At the HSE06 on r2SCAN geometries level, an H atom (neighbours Ga at 1.55 Å (which has 2 O); nearest O at 1.77 and 2.83 Å) at an O vacancy holding one H (charge 0; as H on metal; the missing O was bonded to 1 In, 1 Ga and 1 Zn; nearest metals Ga at 1.6 Å, In at 1.8 Å, Ga at 2.6 Å, Ga at 3.5 Å and Ga at 3.6 Å) in amorphous form of InGaZnO4 (remark: a learned potential made the glass; the structure isn't a minimum in HSE06; this form is never the stable one in HSE06) shows an integrated s spin density within the atom's PAW sphere of 0.068 electrons.